Hf2Nb3Ru (space group P6_3/mmc, #194); r2SCAN meta-GGA; states at Fermi level with spin-orbit coupling 0.54 per eV per atom; cohesive energy with spin-orbit coupling 6.43 eV/atom